orthorhombic CCrN$_{2}$Nb$_{2}$ (space group Imm2), (010)-oriented surface, 8.6 Å film
functional: LDA
net magnetization: 0.4 μ_B/atom

monoclinic Co$_{5}$Ru (space group C2/m)
functional: r²SCAN
net magnetization: 1.6 μ_B/atom